## a-InGaZnO4 model prepared by cooling at 3 K/ps, O atom (bonded to 2 In and 2 Zn; 3.67 Å from the defect) at interstitial H (charge -1; as a hydroxyl; nearest metals Ga at 2.3 Å, Zn at 2.5 Å, Zn at 2.6 Å, In at 3.0 Å and Zn at 3.1 Å)
HSE06 on r²SCAN geometries results
remark: such values missed their lab check; a learned potential made the glass; it may ionize in a larger cell; metals trap two of the electrons, and in HSE06 such forms are almost never as stable as charge +1
¹⁷O quadrupolar coupling constant C_Q: -2.38 MHz